{"compound": "Nb14FeIr", "space_group": "P4/mmm, no. 123", "method": "DFT-r2SCAN", "volume [Å³/atom]": 17}
{"compound": "Bi2O(SeO4)2", "space_group": "P-1", "method": "r²SCAN+SOC", "electronic band gap at the r2SCAN+SOC level [eV]": 3.26}